Simulation summary

Within HSE06 with r²SCAN's spin-orbit shift, WTe2 on WSTe is found to have a theoretical band gap of WSTe of 1.65 eV and a theoretical band gap of WTe2 of 1.14 eV.
MgI2 on MoSeS was studied in HSE06 with r²SCAN's spin-orbit shift, where its theoretical band gap of MoSeS equals 1.94 eV and its theoretical band gap of MgI2 equals 4.25 eV.
Within HSE06 with r²SCAN's spin-orbit shift, the 2D heterostructure CdPSe3/SnS2 is found to have a theoretical band gap of SnS2 of 2.46 eV and a theoretical band gap of CdPSe3 of 2.37 eV.
Ca(OH)2 on PtTeSe was studied in HSE06 with r²SCAN's spin-orbit shift, where its theoretical band gap of PtTeSe equals 1.13 eV and its theoretical band gap of Ca(OH)2 equals 5.13 eV.
the 2D heterostructure CdI2/MoxW1−xTe2 (x = 0.75) was studied in HSE06 with r²SCAN's spin-orbit shift, where its theoretical band gap of Mo0.75W0.25Te2 equals 1.33 eV and its theoretical band gap of CdI2 equals 3.12 eV.
Within HSE06 with r²SCAN's spin-orbit shift, the 2D heterostructure CdBr2/MoSi2N4 is found to have a theoretical band gap of MoSi2N4 of 2.40 eV and a theoretical band gap of CdBr2 of 4.38 eV.
Within HSE06 with r²SCAN's spin-orbit shift, the 2D heterostructure MgCl2/GaTe is found to have a theoretical band gap of GaTe of 2.11 eV and a theoretical band gap of MgCl2 of 7.44 eV.
Within HSE06 with r²SCAN's spin-orbit shift, the 2D heterostructure SnSe2/MoxW1−xS2 (x = 0.75) is found to have a theoretical band gap of Mo0.75W0.25S2 of 2.06 eV and a theoretical band gap of SnSe2 of 1.45 eV.
Within HSE06 with r²SCAN's spin-orbit shift, the 2D heterostructure BN/WS2 is found to have a theoretical band gap of WS2 of 2.04 eV and a theoretical band gap of BN of 5.65 eV.
Within HSE06 with r²SCAN's spin-orbit shift, the 2D heterostructure CdBr2/ZrS3 is found to have a theoretical band gap of ZrS3 of 2.01 eV and a theoretical band gap of CdBr2 of 4.38 eV.
the 2D heterostructure MoxW1−xSe2 (x = 0.5)/PbI2 was studied in HSE06 with r²SCAN's spin-orbit shift, where its theoretical band gap of PbI2 equals 2.54 eV and its theoretical band gap of Mo0.5W0.5Se2 equals 1.76 eV.
CF on HfS3 was studied in HSE06 with r²SCAN's spin-orbit shift, where its theoretical band gap of HfS3 equals 1.94 eV and its theoretical band gap of CF equals 4.91 eV.
Within HSE06 with r²SCAN's spin-orbit shift, the 2D heterostructure PtSSe/GaSe is found to have a theoretical band gap of GaSe of 2.98 eV and a theoretical band gap of PtSSe of 2.11 eV.
Within HSE06 with r²SCAN's spin-orbit shift, the 2D heterostructure PtS2/PtSe2 is found to have a theoretical band gap of PtSe2 of 1.74 eV and a theoretical band gap of PtS2 of 2.62 eV.
BiOBr on WSi2N4 was studied in HSE06 with r²SCAN's spin-orbit shift, where its theoretical band gap of WSi2N4 equals 2.73 eV and its theoretical band gap of BiOBr equals 3.08 eV.
the 2D heterostructure Ca(OH)2/MoxW1−xS2 (x = 0.75) was studied in HSE06 with r²SCAN's spin-orbit shift, where its theoretical band gap of Mo0.75W0.25S2 equals 2.06 eV and its theoretical band gap of Ca(OH)2 equals 5.13 eV.
the 2D heterostructure MgI2/SnS2 was studied in HSE06 with r²SCAN's spin-orbit shift, where its theoretical band gap of SnS2 equals 2.46 eV and its theoretical band gap of MgI2 equals 4.25 eV.
the 2D heterostructure HfNI/antimonene was studied in HSE06 with r²SCAN's spin-orbit shift, where its theoretical band gap of antimonene equals 1.47 eV and its theoretical band gap of HfNI equals 1.37 eV.
Within HSE06 with r²SCAN's spin-orbit shift, the 2D heterostructure MoSeTe/MoxW1−xTe2 (x = 0.5) is found to have a theoretical band gap of Mo0.5W0.5Te2 of 1.29 eV and a theoretical band gap of MoSeTe of 1.59 eV.
the 2D heterostructure ZrSe3/BiTeI was studied in HSE06 with r²SCAN's spin-orbit shift, where its theoretical band gap of BiTeI equals 1.17 eV and its theoretical band gap of ZrSe3 equals 1.22 eV.
Within HSE06 with r²SCAN's spin-orbit shift, the 2D heterostructure PtSSe/GeI2 is found to have a theoretical band gap of GeI2 of 2.66 eV and a theoretical band gap of PtSSe of 2.11 eV.
Within HSE06 with r²SCAN's spin-orbit shift, the 2D heterostructure WSSe/MoSSe is found to have a theoretical band gap of MoSSe of 1.94 eV and a theoretical band gap of WSSe of 1.90 eV.
the 2D heterostructure BN/SnSe2 was studied in HSE06 with r²SCAN's spin-orbit shift, where its theoretical band gap of SnSe2 equals 1.45 eV and its theoretical band gap of BN equals 5.65 eV.
Within HSE06 with r²SCAN's spin-orbit shift, the 2D heterostructure CH/arsenene is found to have a theoretical band gap of arsenene of 2.12 eV and a theoretical band gap of CH of 4.32 eV.